DFT results

hexagonal Sn2CGe [No. 186] was studied in DFT (PBEsol), where its incompressibility equals 75 GPa.